Calculated properties

1. As3 Nb4 P3 Ta2 (C2): r2SCAN meta-GGA lattice constant a 4.799 Å, lattice constant b 11.59 Å, lattice constant c 7.560 Å